{"compound": "tetragonal InGaP2(112) [zincblende (110)] grown on tetragonal InGaSb2(100) [zincblende (110)]", "method": "r2SCAN+rVV10", "work of separation [J/m2]": 0.73, "shortest nearest-neighbor distance across the interface [Å]": 2.55, "potential step due to the interface dipole [eV]": 0.38}
{"compound": "Ir(111) deposited on wolframite-structured MgWO4(010)", "method": "r2SCAN+rVV10", "remark": "this method failed a lab check: a work of adhesion's change between two substrates", "work of separation [J/m2]": 0.87, "work of adhesion (limited to the metal's work of cohesion) [J/m2]": 0.87, "angle of contact [degrees]": 134}
{"compound": "cubic YB12(110) grown on monoclinic Nb2O5(100)", "method": "r2SCAN+rVV10", "remark": "this method failed a lab check: work of separation", "work of separation [J/m2]": 2.01}
{"compound": "Pm-3m HoHg(100) on Fm-3m HoS(100)", "method": "r2SCAN+rVV10", "work of separation [J/m2]": 1.42, "shortest nearest-neighbor distance across the interface [Å]": 2.72, "contact potential across the interface [eV]": 0.99}
{"compound": "rhombohedral InBO3(10-14) grown on cubic YN(100)", "method": "r2SCAN+rVV10", "work of separation [J/m2]": 0.87, "shortest nearest-neighbor distance across the interface [Å]": 2.31, "potential step due to the interface dipole [eV]": 1.29}
{"compound": "Ag(001) deposited on C40-structured VSi2(11−21)", "method": "r2SCAN+rVV10", "work of separation [J/m2]": 1.98, "work of adhesion (limited to the metal's work of cohesion) [J/m2]": 1.98, "angle of contact [degrees]": 58, "equilibrium interface separation deq [Å]": 2.07}
{"compound": "cubic LaPt2(111) grown on cubic HfO2(111)", "method": "r2SCAN+rVV10", "remark": "this method failed a lab check: work of separation", "work of separation [J/m2]": 1.44}
{"compound": "orthorhombic ScAlN2(110) [wurtzite (10-10)] grown on tetragonal Cu2HgSiTe4(110)", "method": "r2SCAN+rVV10", "work of separation [J/m2]": 0.89, "shortest nearest-neighbor distance across the interface [Å]": 1.88, "potential step due to the interface dipole [eV]": -0.99}